First-principles data

Crystal; Method; Remark; 200 °C forward rate constant, log10(k/s⁻¹); 300 °C forward rate constant, log10(k/s⁻¹); 400 °C forward rate constant, log10(k/s⁻¹); Common logarithm of the rate constant of the back reaction in s⁻¹ per site, at 300 °C and unit coverages
scission of surface-bound CHC(C)C into surface-bound CCC and CH on Ni(111); harmonic transition-state theory on r2SCAN+rVV10//rev-vdW-DF2; the same calculation in rev-vdW-DF2 missed its lab check on barriers; 10.0; 10.6; 11.1; 5.1